DFT results

r²SCAN gives an O atom (bonded to 2 Ga and 1 Zn; 3.13 Å from the defect) at an O vacancy (charge +2; the missing O was bonded to 2 In and 1 Ga; nearest metals Ga at 1.7 Å, In at 2.5 Å, In at 2.7 Å, Zn at 3.1 Å and In at 3.4 Å) in InGaZnO$_4$ (amorphous, low density, 4.75 g/cm³) (remark: such values missed their lab check; a learned potential made the glass; the sign means little, as η is near 1) a ¹⁷O quadrupolar coupling constant C_Q of 5.49 MHz and an EFG asymmetry parameter η of 0.90.